With PBEsol+D3(BJ), we obtain for monoclinic BaAgBiTe3 (P2_1/m, monoclinic) a calculated E_g of 0.59 eV.

Calculations on hexagonal-diamond Ge (P63/mmc) (+0.8% biaxial strain in the (0001) plane) with r2SCAN meta-GGA yield a calculated E_g of 0.00 eV.

Calculations on trigonal As5P3 (P3m1, trigonal) (under uniaxial strain of +3% in the [11-20] direction) with HISS+SOC yield a calculated E_g of 0.00 eV.

Calculations on tetragonal Mg3SnS4 (P4/mmm, tetragonal) (applied [100]–[001] shear of +3.6%) with HSE06 hybrid DFT yield a calculated E_g of 0.00 eV.